formula & space group & functional & lowest zone-center optical phonon frequency (negative if imaginary) [1/cm] \\
\hline
TiCuSiP & No. 129 & PET-OMAD-S (machine-learned potential) & 113.1 \\